Simulation summary

C14H16CoN6O4S2 [P-1] by hybrid DFT (HSE06) → computed E_g 3.7 eV